According to HSE06 on r²SCAN+rVV10 geometries, an unsupported (110) nanosheet comprising 8 cationic layers of orthorhombic Pca21-Hf₀.₅Zr₀.₅O₂ (polar axis c, Hf and Zr in alternate planes, with 1 × (3 O replaced by 2 N) on each face per 37 Å² cell) (remark: this method missed its lab check; the k-mesh can miss a band edge) has an ionisation energy (from the bulk band edge, face with the higher vacuum level) of 6.66 eV and an ionisation energy (from the bulk band edge, face with the lower vacuum level) of 6.28 eV.